Calculated properties

DFT (PBE) predicts that AlCTi2 MAX phase (P63/mmc) (wavelength: 450, thickness: 10) has a minimum plasma frequency over polarization directions of 2.08 eV, a reflectance (450 nm) of 47 %, a plasmonic quality factor −ε_1/ε_2 at 450 nm of 0.00, a lightness L* of 74, an a* (CIE 1976 L*a*b*) of -4 and a color coordinate b* of 0.00.
DFT (r2SCAN) predicts that BaCa3Pd (Pm-3m) has a minimum plasma frequency over polarization directions of 2.79 eV, an α_sol (flat surface) of 44 %, a plasmonic quality factor −ε_1/ε_2 at 633 nm of 0.63, a reflectance (633 nm) of 56 %, a luminous transmittance in daylight (10 nm film) of 49 % and a variation of reflectance R with polarisation at 633 nm of 0 points.